First-principles data

[DFT (PBEsol)] Y₂Pd₂Si (space group C2/m, monoclinic): cell volume per atom = 19.6 A^3/atom
[DFT (r2SCAN)] Zn₂In₃ (space group P6₃/mmc, hexagonal), neutral missing Zn atom, 30-atom supercell: average displacement of first-nearest-neighbor atoms away from the defect site = -0.135 Å, max. displacement of host atoms = 0.221 Å